Calculated properties

MgHgS2 in Pmn21 (on the lattice of MgHgSe2) was studied in HISS, where its calculated band gap Eg equals 3.0 eV.
Ni4TeS3 in Pm was studied in r²SCAN+rVV10+SOC, where its calculated band gap Eg equals 0.0 eV.
CuAsS2 in Pnma (at the lattice parameters of CuSbS2) was studied in r2SCAN (remark: doubtful: the gap is so narrow that the bands may be crossed or inverted), where its calculated band gap Eg equals 0.0 eV.
Within PBEsol+DMFT, TiCoIrSn in I-4m2 is found to have a calculated band gap Eg of 0.0 eV.